{"formula": "SrTlO6I", "sg": "P312", "xc": "PBEsol+D3", "second-order elastic constant C33 [GPa]": 80.51, "second-order elastic constant C44 [GPa]": 36.04, "polycrystalline Poisson's ratio ν (Hill average)": 0.324, "polycrystalline longitudinal sound velocity [km/s]": 4.484, "transverse wave speed cT in a polycrystalline solid [km/s]": 2.288, "θD from the mean sound velocity [K]": 305.8}
{"formula": "TiCuIn", "sg": "No. 194", "xc": "r²SCAN", "second-order elastic constant C33 [GPa]": 180.4, "second-order elastic constant C44 [GPa]": 57.75, "direction-averaged ωp [eV]": 4.231, "ωp (basal plane) [eV]": 2.823, "intraband plasma energy for polarisation parallel to the c axis [eV]": 6.144, "mean ρ0 × λ over crystal directions [10⁻¹⁶ Ω m²]": 10.06}
{"formula": "Nb2WC2", "sg": "No. 160", "xc": "GGA-PBEsol", "second-order elastic constant C33 [GPa]": 486.0, "second-order elastic constant C44 [GPa]": 147.5, "direction-averaged ωp [eV]": 5.900, "ωp (basal plane) [eV]": 5.497, "intraband plasma energy for polarisation parallel to the c axis [eV]": 6.634, "mean ρ0 × λ over crystal directions [10⁻¹⁶ Ω m²]": 8.376}
{"formula": "Zr2WC2", "sg": "No. 160", "xc": "GGA-PBEsol", "second-order elastic constant C33 [GPa]": 413.3, "second-order elastic constant C44 [GPa]": 104.5, "polycrystalline Poisson's ratio ν (Hill average)": 0.284, "polycrystalline longitudinal sound velocity [km/s]": 6.224, "transverse wave speed cT in a polycrystalline solid [km/s]": 3.418, "θD from the mean sound velocity [K]": 474.8}
{"formula": "Zr3C2N", "sg": "No. 139", "xc": "GGA-PBEsol", "second-order elastic constant C33 [GPa]": 530.7, "second-order elastic constant C44 [GPa]": 167.7, "direction-averaged ωp [eV]": 5.264, "ωp (basal plane) [eV]": 5.275, "intraband plasma energy for polarisation parallel to the c axis [eV]": 5.242, "mean ρ0 × λ over crystal directions [10⁻¹⁶ Ω m²]": 13.85}
{"formula": "SnGe2C", "sg": "No. 160", "xc": "GGA-PBEsol", "second-order elastic constant C33 [GPa]": 203.6, "second-order elastic constant C44 [GPa]": 47.18, "polycrystalline Poisson's ratio ν (Hill average)": 0.238, "HV (empirical estimate) [GPa]": 8.494, "polycrystalline longitudinal sound velocity [km/s]": 5.245, "transverse wave speed cT in a polycrystalline solid [km/s]": 3.074}
{"formula": "Sn3Pb3Si2", "sg": "P3m1", "xc": "DFT-LDA", "second-order elastic constant C33 [GPa]": 99.70, "second-order elastic constant C44 [GPa]": 21.30, "polycrystalline Poisson's ratio ν (Hill average)": 0.281, "polycrystalline longitudinal sound velocity [km/s]": 3.382, "transverse wave speed cT in a polycrystalline solid [km/s]": 1.865, "θD from the mean sound velocity [K]": 197.8}
{"formula": "NbCo3Al2", "sg": "No. 123", "xc": "HSEsol", "second-order elastic constant C33 [GPa]": 388.6, "second-order elastic constant C44 [GPa]": 148.9, "polycrystalline Poisson's ratio ν (Hill average)": 0.254, "polycrystalline longitudinal sound velocity [km/s]": 7.266, "transverse wave speed cT in a polycrystalline solid [km/s]": 4.173, "θD from the mean sound velocity [K]": 608.1}
{"formula": "ScGaN2", "sg": "No. 129", "xc": "GGA-PBEsol", "second-order elastic constant C33 [GPa]": 382.3, "second-order elastic constant C44 [GPa]": 163.8, "polycrystalline Poisson's ratio ν (Hill average)": 0.231, "polycrystalline longitudinal sound velocity [km/s]": 8.348, "transverse wave speed cT in a polycrystalline solid [km/s]": 4.938, "θD from the mean sound velocity [K]": 746.1}
{"formula": "Zr4Au3In", "sg": "No. 123", "xc": "GGA-PBEsol", "second-order elastic constant C33 [GPa]": 198.3, "second-order elastic constant C44 [GPa]": 82.14, "polycrystalline Poisson's ratio ν (Hill average)": 0.351, "polycrystalline longitudinal sound velocity [km/s]": 4.081, "transverse wave speed cT in a polycrystalline solid [km/s]": 1.954, "θD from the mean sound velocity [K]": 243.4}
{"formula": "Pd5AuCu2", "sg": "I4/mmm", "xc": "GGA-PBEsol", "second-order elastic constant C33 [GPa]": 231.0, "second-order elastic constant C44 [GPa]": 83.50, "polycrystalline Poisson's ratio ν (Hill average)": 0.370, "polycrystalline longitudinal sound velocity [km/s]": 4.577, "transverse wave speed cT in a polycrystalline solid [km/s]": 2.078, "θD from the mean sound velocity [K]": 288.5}
{"formula": "AgYTe2", "sg": "R3m", "xc": "vdW-DF-cx", "second-order elastic constant C33 [GPa]": 47.42, "second-order elastic constant C44 [GPa]": 5.39, "polycrystalline Poisson's ratio ν (Hill average)": 0.402, "polycrystalline longitudinal sound velocity [km/s]": 2.745, "transverse wave speed cT in a polycrystalline solid [km/s]": 1.111, "θD from the mean sound velocity [K]": 116.4}